{"formula": "4H-SiC", "sg": "P63mc", "case": "N on C's site next to interstitial N, 4H polytype, charge +1, spin 1/2, on the quasi-cubic site of C, about Cs symmetry", "xc": "HSE06", "total net spin on carbon atoms [electrons]": 0.80, "total net spin on nitrogen atoms [electrons]": 0.08, "total net spin on silicon atoms [electrons]": 0.12}
{"formula": "beta-Si3N4", "sg": "P63/m", "case": "C on N's site, charge 0, spin 1/2, on the N site with 3 Si at a mean 1.73 Å, about C3h symmetry", "xc": "HSE06", "total net spin on carbon atoms [electrons]": 0.73, "total net spin on nitrogen atoms [electrons]": 0.21, "total net spin on silicon atoms [electrons]": 0.06}
{"formula": "low quartz (SiO2)", "case": "nearest-neighbor C_O–P_Si pair, Q = +1, S = 1, ~C1", "xc": "DD-PBE0 on HSE06 geometries", "total net spin on carbon atoms [electrons]": 1.71, "total net spin on oxygen atoms [electrons]": 0.21, "total net spin on phosphorus atoms [electrons]": 0.06, "total net spin on silicon atoms [electrons]": 0.02}
{"formula": "C", "sg": "Fd-3m", "case": "Cl_C, -2 charge state, S = 1/2, symmetry close to Cs", "xc": "DD-PBE0 on HSE06 geometries", "total net spin on carbon atoms [electrons]": 0.81, "total net spin on chlorine atoms [electrons]": 0.20}
{"formula": "β-Ga2O3", "case": "nearest-neighbor C_O–F_O pair, q = 0, S = 1/2, 3-fold and 3-fold coordinated O sites with mean Ga–O distances of 1.91 and 1.87 Å, approximate C1 symmetry", "xc": "PBEsol on HSE06 geometries", "remark": "this charge is never the stable one", "total net spin on carbon atoms [electrons]": 0.77, "total net spin on fluorine atoms [electrons]": 0.01, "total net spin on gallium atoms [electrons]": 0.04, "total net spin on oxygen atoms [electrons]": 0.19}
{"formula": "diamond cubic Si", "sg": "Fd-3m", "case": "C on Si's site next to interstitial C, charge 0, spin 1, about D2d symmetry", "xc": "PBEsol on HSE06 geometries", "total net spin on carbon atoms [electrons]": 0.94, "total net spin on silicon atoms [electrons]": 1.06}